Computed values

When MgSe (I-43m) is calculated with PET-MAD-S 1.6 (machine-learned potential), the average volume per atom is 33.2 Å³ per atom.
When BaSrHg2Sb2 (P-3m1) (at 2 GPa) is calculated with PBEsol, the average volume per atom is 29.0 Å³ per atom.
We ran PET-OMat-S (machine-learned potential) on Cr1 Ni4 Y1 (F-43m, no. 216) and found that its average volume per atom is 13.8 Å³ per atom.
We ran MACE-MPA-0 (machine-learned potential) on NpTe2 (P4/nmm) and found that its average volume per atom is 29.0 Å³ per atom.